PBEsol on rescaled r2SCAN geometries run on tetragonal IrO₂ (P4₂/mnm), Iᵢ diffusion (remark: not checked against measurements; the small cell strains the interstitial, raising its energy; in at least one functional the barrier is too small to resolve; reaching this path from the most stable site may cost more) finished: E_m along [001] (no ZPE) = -0.14 eV, energy barrier for [001] diffusion with zero-point vibrational energy from r2SCAN = -0.15 eV
r2SCAN run on amorphous In-Ga-O with In:Ga = 1:5, O atom (bonded to 3 Ga; 2.93 Å from the defect) at an O vacancy (charge 0; the missing O was bonded to 3 Ga; nearest metals Ga at 1.5 Å, Ga at 2.0 Å, Ga at 2.1 Å, In at 3.5 Å and Ga at 3.7 Å) (remark: not checked against measurements; a learned potential made the glass; with the core hole its sign may differ) finished: ΔE_B(O 1s, initial state) with respect to the pristine-film O average = 0.15 eV, initial-state O 1s core-level shift (CLS) from the same atom's binding energy in the pristine structure = 0.07 eV
r2SCAN on HSE06 geometries run on ferroelectric orthorhombic HfO₂, C–vacancy defect pair (CO–VO), charge +1, spin 1/2, on the O site with 4 Hf at a mean 2.18 Å and the O site with 4 Hf at a mean 2.18 Å, about C1 symmetry, nucleus: C with 4 Hf at 2.15 to 2.44 Å, part of the defect and with the most spin (remark: this charge is never the stable one; the electron may be partly the host's own; in a test radical the isotropic part was over 25% off the all-electron value) finished: ¹³C isotropic hyperfine parameter a_iso = 93.4 MHz, dipolar part of the ¹³C hyperfine interaction, (A∥ − A_iso)/2 = 59.1 MHz
HSE06 run on a Si vacancy near the interface of nitrided SiO2 on Si0.75Ge0.25(110) strained to Si, 8.5 Å into the Si0.75Ge0.25 from interface 1, at a site bonded to 3 Ge + 1 Si (remark: one site in one model; one charge is only metastable; this method missed its lab check) finished: E(+1/0) − E_V, with E_V of amorphous SiO₂ = 3.64 eV, separation between the amorphous SiO₂ conduction-band edge and the +1/0 trap level, E_C − E_t = 3.83 eV, ε(-2/-3) − E_VBM, Si₀.₇₅Ge₀.₂₅ = 1.14 eV, E_c − E(-2/-3), Si₀.₇₅Ge₀.₂₅ = -0.24 eV, E(-2/-3) − E_V, with E_V of amorphous SiO₂ = 4.90 eV, separation between the amorphous SiO₂ conduction-band edge and the -2/-3 trap level, E_C − E_t = 2.57 eV
PBE0-D3(BJ) on r2SCAN+rVV10 geometries run on GeS₂ glass, one Ne atom, guest in the most stable position of one cell, its centre 3.13 Å from the nearest atom of the empty glass, nearest guest–host pair Ne–S at 3.15 Å (remark: not checked against measurements; a learned potential made the glass) finished: gas insertion energy E_ins (w.r.t. the free gas, negative for binding) = -0.04 eV
r2SCAN on HSE06 geometries run on α-Al₂O₃ (R-3c), Zr–H defect pair (Zr_Al–Hᵢ), charge +1, spin 1/2, about C1 symmetry, nucleus: Zr with 1 H at 1.93 Å and 6 O at 1.99 to 2.14 Å, part of the defect, 1.93 Å from the atom with the most spin (remark: this charge is never the stable one; the isotropic part lacks core polarization; in a test radical the isotropic part was over 25% off the all-electron value) finished: axial hyperfine parameter b of ⁹¹Zr (defined by A∥ = a + 2b) = -19.8 MHz
ωB97M-V//PBE0-D3(BJ) run on gas-phase reaction GaBr3(py) → GaBr3 + pyridine, py: pyridine (remark: this method missed its lab check) finished: Gibbs free energy of reaction at 500 K and 1 bar = 52 kJ mol⁻¹, Gibbs free energy of reaction at 700 K and 1 bar = 17 kJ mol⁻¹
ωB97M-V//ωB97X-D3(BJ) run on ligand redistribution RuHCl₃(g) + BH₃(g) → RuH₂Cl₂(g) + BH₂Cl(g) (remark: not checked against measurements; a ground state's spin is unsure) finished: enthalpy change of the reaction at 298 K = -99.0 kJ mol⁻¹, ΔG_rxn (100 °C, 1 bar) = -109.4 kJ mol⁻¹, ΔG_rxn (200 °C, 1 bar) = -112.4 kJ mol⁻¹, ΔG_rxn (300 °C, 1 bar) = -115.4 kJ mol⁻¹, ΔG_rxn (400 °C, 1 bar) = -118.5 kJ mol⁻¹
HSE06 run on amorphous indium gallium zinc oxide with an atomic ratio of In:Ga:Zn = 10:1:1, O vacancy holding one H (charge 0; as H on metal; the missing O was bonded to 3 In; nearest metals In at 2.1 Å, In at 2.1 Å, In at 3.1 Å, In at 3.7 Å and Ga at 3.7 Å) (remark: not checked against measurements; a learned potential made the glass; it may ionize in a larger cell) finished: energy relative to the average of the states with one more and one fewer electron (positive means this form is never stable) = 0.54 eV
HSE06 on r2SCAN+rVV10 geometries run on HfO₂ (Pca2₁) doped with Ce at 12.5% of the cation sublattice, in-plane lattice fixed to the polar phase's (001) plane at 0% biaxial strain, most stable orientation of this phase, one Hf₂₈Ce₄O₆₄ special quasirandom structure (remark: not checked against measurements) finished: computed bandgap (counting any defect levels) = 3.89 eV
r2SCAN on HSE06 geometries run on β-Ga₂O₃ (C2/m), Mg–Ga defect pair (Mg_Ga–Gaᵢ), charge +1, spin 1/2, on the Ga site with 6 O at a mean 2.00 Å, about C1 symmetry, nucleus: Ga with 4 O at 1.82 to 2.21 Å and 1 Ga at 2.48 Å, part of the defect and with the most spin (remark: this charge is never the stable one) finished: C_Q(⁶⁹Ga) = -20.9 MHz, net spin within the atom's Voronoi cell = 0.280 electrons
r2SCAN+rVV10 run on hydroxylated rutile SnO2(110), with 4.7 terminal OH and 4.7 bridging OH per nm², reaction O-H* + InCp → O-In* + CpH (first ligand exchange), 1.29 nm² cell (remark: this method missed its lab check on barriers; a higher saddle may lie on the way; sensitive to the slab's thickness; the path was followed in a higher electronic state) finished: forward reaction barrier from the adsorbed state = 0.95 eV, transition state energy with respect to the isolated reactants = -0.34 eV, ΔE‡_rev (adsorbed products) = 0.50 eV
r2SCAN on HSE06 geometries run on hexagonal La2O3 (P-3m1), Sb on La's site, charge -1, spin 1/2, about Cs symmetry, nucleus: O with 3 La at 2.28 to 2.33 Å, 3.02 Å from the atom with the most spin (remark: this charge is never the stable one; the sign means little, as η is near 1) finished: ¹⁷O NQCC = 1.04 MHz
r2SCAN run on amorphous Ga-Zn-O with Ga:Zn = 1:5, Zn atom (bonded to 4 O; 3.34 Å from the defect) at an O vacancy holding one H (charge +1; as H on metal; the missing O was bonded to 1 Ga and 3 Zn; nearest metals Zn at 1.7 Å, Zn at 2.1 Å, Zn at 2.2 Å, Ga at 3.0 Å and Zn at 3.4 Å) (remark: such values missed their lab check; a learned potential made the glass; the sign means little, as η is near 1) finished: C_Q(⁶⁷Zn) = 20.8 MHz, EFG asymmetry parameter η = 0.92
r2SCAN run on 3C-SiC (space group F-43m) doped with 3.0×10²¹ cm⁻³ V occupying 6.25% of the Si sites, periodic impurity array (q = 0), undoped r2SCAN latt. params., site sym. -42m, w/o SOC (remark: not checked against measurements; another form is close in energy, and other methods may prefer it) finished: energy shift on doping of the lowest component of the split valence band maximum in the majority-spin channel = -0.250 eV, spectral weight of the lowest component of the split valence band maximum in the majority-spin channel = 57 %, dopant-induced shift ΔE of the second-lowest sublevel of the majority-spin valence-band edge = -0.208 eV, spectral weight of the second-lowest VBM-derived level (majority spin) = 30 %
rev-vdW-DF2 run on reaction AlCl3* → AlCl2* + Cl* on Al-terminated θ-CuAl2(001) precovered with 2.2 Me-amd per nm², 1.83 nm² cell, Me-amd: N,N'-dimethylacetamidinate (remark: the layer has a lower arrangement that the search missed; the saddle has no imaginary mode on a rigid slab; the layer rearranges into a lower form than its reference) finished: stretched Al-Cl bond length in the TS geometry (bond breaking) = 2.67 angstrom, transition-state net Bader charge of the adsorbate = -1.18 e, zero-point energy contribution to the forward activation barrier = -0.02 eV
r2SCAN run on amorphous In-Zn-O with In:Zn = 1:3, O atom (bonded to 1 In and 3 Zn at 1.90 to 2.16 Å), pristine, quenched model 7 (remark: such values missed their lab check; a learned potential made the glass) finished: ¹⁷O C_Q = 3.54 MHz, EFG asymmetry parameter η = 0.63
PBEsol run on layered hexagonal (held flat) GaN with Gd on 33.3% of the cation sites, clamped to the wurtzite phase's (0001) plane at -3% biaxial strain, one quasi-random Ga32Gd16N48 cell (remark: the same calculation in HSE06 missed its lab check; 4f levels left out) finished: computed bandgap (counting any defect levels) = 0.94 eV
rev-vdW-DF2 run on SiO₂(101) (α-cristobalite, 4.9 single silanols/nm²), band of the Si-O stretch of OH bonded to Si and Y (one mode per cell) at the reacting site before the step Y-O-H* + HfCl4 → Y-O-HfCl3* + HCl (earlier: YCp3 binds at O-H and loses Cp as CpH, then H2O replaces the grafted group's Cp with OH, releasing CpH (twice)), lateral cell size 1.6 nm² (remark: such values missed their lab check in r2SCAN+rVV10; one OH had gained or lost an atom beforehand, which the equation doesn't show) finished: harmonic vibrational frequency = 846 1/cm
HSE06 run on 4H-SiC, pair made of a Cl-on-C substitution and a vanadium-on-Si substitution, 4H polytype, charge +2, spin 1, on the quasi-cubic site of C and the quasi-cubic site of Si, about C3v symmetry, nucleus: C with 4 Si at 1.93 to 1.96 Å and 1 V at 2.41 Å, 2.41 Å from the atom with the most spin finished: ¹³C isotropic hyperfine parameter a_iso = -3.48 MHz, dipolar part of the ¹³C hyperfine interaction, (A∥ − A_iso)/2 = 0.16 MHz, net spin within the atom's Voronoi cell = 0.020 electrons, site-projected net spin of s character (PAW sphere) = -0.001 electrons, site-projected net spin of p character (PAW sphere) = 0.006 electrons
DLPNO-CCSD(T)/CBS//B3LYP-D4 plus ωB97M-V/SMD solvation run on conversion of HF and Si(OH)₃(SiH₂PH₂) to SiF(OH)₃ and SiH₃(PH₂) in an aqueous medium, 1 M undissociated species in pure water, implicit solvent only (remark: checked against only a few measurements; the continuum hydrates HF too weakly) finished: Gibbs free energy change for the reaction at 25 °C = -158.7 kJ mol⁻¹
ωB97X-D3(BJ) run on gaseous LaCl3(thf)⁻, doublet, anion of: trichloro(tetrahydrofuran)lanthanum finished: largest ∠Cl–La–O = 173 deg
r2SCAN ΔSCF on r2SCAN+rVV10 geometries run on Ge(100)-(2×1), with one H on each dimer atom, Mo atom (in Cl2MoO2; bonded to 2 O and 2 Cl, and to Ge of the surface) of reacted MoO2Cl2 (inserted into a surface Ge-Ge bond), coverage 0.78 per nm² (remark: not checked against measurements; other products may be lower; less sure, as electrons probably drifted into a level that the hole pulls down; less sure for a transition metal in a compound) finished: chemical shift of the molybdenum 3d5/2 binding energy relative to Mo with 2 O and 2 Cl neighbours in MoO₂Cl₂ vapour = -3.99 eV, final-state contribution to the Mo 3d5/2 core-level shift relative to Mo bonded to 2 O and 2 Cl in gas-phase MoO₂Cl₂ = -3.16 eV
r2SCAN run on amorphous indium gallium zinc oxide with an atomic ratio of In:Ga:Zn = 1:4:1, O atom (bonded to 2 In, 1 Ga and 1 Zn at 1.86 to 2.34 Å), pristine, quenched model 4 (remark: such values missed their lab check; a learned potential made the glass) finished: ¹⁷O C_Q = -3.14 MHz, EFG asymmetry parameter η = 0.58
detailed balance with unit sticking on r2SCAN+rVV10//rev-vdW-DF2 run on SiF₃N(CH₃)₂* on Si/Ti-terminated Ti₅Si₃(0001) (remark: the same calculation in rev-vdW-DF2 missed its lab check on binding energies; run without spin, with rev-vdW-DF2's change with spin added; the program warned about an electronic state) finished: log10 k_des(200 °C) in s⁻¹ = -4.8, log10 k_des(300 °C) in s⁻¹ = -0.7, log10 k_des(400 °C) in s⁻¹ = 2.2
r2SCAN run on amorphous In-Ga-Zn oxide (In:Ga:Zn = 2:3:1), In atom (bonded to 5 O; 3.43 Å from the defect) at interstitial H (charge -1; as a hydroxyl; nearest metals Ga at 2.5 Å, In at 2.7 Å, In at 2.8 Å, In at 3.0 Å and Ga at 3.0 Å) (remark: not checked against measurements; a learned potential made the glass; it may ionize in a larger cell; metals trap two of the electrons, and in HSE06 such forms are almost never as stable as charge +1; without the cell's charged background, about 0.2 eV higher per unit of positive charge; with the core hole its sign may differ) finished: ΔE_B(In 1s, initial state) with respect to the pristine-film In average = 0.07 eV, initial-state In 1s core-level shift (CLS) from the same atom's binding energy in the pristine structure = 0.14 eV
r2SCAN+rVV10 run on bare GaAs(110), etch step (*As)2(*AsH)GaBr → the surface without it + GaBr(g) (GaBr leaving; once the site has reacted with 1 HBr), 1.35 nm² cell (remark: its k-points omit Γ, so the gap may be too wide) finished: highest occupied level of the slab relative to the vacuum level before reaction = -5.76 eV, vacuum-referenced lowest unoccupied eigenvalue of the slab prior to the step = -4.07 eV, highest occupied orbital energy ε_HOMO of the slab relative to E_vac (post-step, any volatile product removed) = -5.48 eV, slab LUMO energy vs. vacuum after reaction, with any gas-phase product removed = -4.13 eV
r2SCAN+rVV10 run on clean C54-TiSi₂(001), surface Si atom (bonded to 2 Si and 3 Ti, and to O of the adsorbate; level with the adsorbate-free surface's top heavy atom) beside intact adsorbed HCHO, adsorbed at a surface density of 0.64 × 10¹⁴ per cm² (remark: the thin slab distorts; the surface is metastable, as it has a lower form) finished: shortest Si–Si bond length = 2.51 angstrom, longest Si–Si bond = 2.54 angstrom, minimum Si–Ti bond length = 2.60 angstrom, Si-Ti bond length (max) = 2.95 angstrom, surface–adsorbate Si–O bond length = 1.80 angstrom
r2SCAN run on amorphous Ga-Zn-O with Ga:Zn = 1:1, O atom (bonded to 2 Ga and 1 Zn; 2.99 Å from the defect) at an O vacancy with one H 2.2 Å away (charge -1; as H on metal; the missing O was bonded to 1 Ga and 3 Zn; the metals nearest to the vacant site are Ga at 1.5 Å, Zn at 1.7 Å, Zn at 1.8 Å, Zn at 2.0 Å and Ga at 3.3 Å) (remark: not checked against measurements; a learned potential made the glass; metals trap two of the electrons; without the cell's charged background, about 0.2 eV higher per unit of positive charge; with the core hole its sign may differ) finished: ΔE_B(O 1s, initial state) with respect to the pristine-film O average = -0.08 eV, initial-state O 1s core-level shift (CLS) from the same atom's binding energy in the pristine structure = 0.02 eV
r2SCAN run on InGaZnO4 (R3m) with Se on 1.56% of the O sites (7.7×10²⁰ cm⁻³), crystal with Ga and Zn in separate layers, periodic array of neutral dopants, site beside 1 Ga and 3 Zn, at the undoped r2SCAN lattice, site symmetry 3m, no spin-orbit coupling (remark: not checked against measurements; another form is close in energy, and other methods may prefer it; the valence band edge is ill-defined) finished: dopant-induced energy shift of the lowest-lying state split from the valence-band edge = -0.137 eV, spectral weight of the lowest sublevel of the split valence band edge = 63 %, ΔE on doping of the 2nd-lowest split VBM level = 0.439 eV, spectral weight (SW) of the second lowest of the levels split from the top of the valence band = 26 %
HISS run on a Si vacancy near the interface of HfO2/SiO2 on Si(110), 0.8 Å into the Si from interface 1, the upper (110) face of Si against SiO2, at a site bonded to 1 O + 3 Si (remark: one site in one model; includes a wider rearrangement of the stack; the same calculation in HSE06 missed its lab check) finished: +2/0 CTL with respect to the VBM of Si = 0.01 eV
rev-vdW-DF2 run on surface reaction AlH(CH₃)* → AlH* + CH₃* on η2 CuAl(001) (Al/Cu termination, b < c < a setting) (remark: the barrier may be too low, as DFT didn't follow the whole path) finished: stretched Al-C bond length in the TS geometry (bond breaking) = 3.16 angstrom, magnitude of the imaginary frequency at the transition state in the rigid-slab approximation = 39 1/cm, transition-state net Bader charge of the adsorbate = -0.73 e, zero-point energy contribution to the forward activation barrier = -0.03 eV